Calculated properties

## MgMo₂Si₂ (P4/mbm)
PET-OMat-S (machine-learned potential) results
bulk modulus: 169 GPa

## KGaO₂ (P6₃/mmc)
DFT (PBEsol) results
bulk modulus: 119 GPa

## PdIn₃Zn₄ (P4/mmm)
DFT (PBEsol) results
bulk modulus: 67 GPa

## MgPb2SnTeS3 (Pm)
PET-OMat-S (machine-learned potential) results
bulk modulus: 36 GPa